1. YbYS3 (Cmcm): r²SCAN avg. Bader charge (Yb) 1.84 e, avg. Bader charge (Y) 2.04 e, avg. Bader charge (S) -1.29 e